We ran r2SCAN+SOC on a Si(Pd) center in A15 V3Pd (25% Si doping) and found that its electronic density of states near the Fermi level (within about 0.4 eV) is 0.924 states/eV per atom.
When Ni3CuAl6 in P3m1 is calculated with r2SCAN, the electronic density of states near the Fermi level (within about 0.4 eV) is 0.215 states/eV per atom.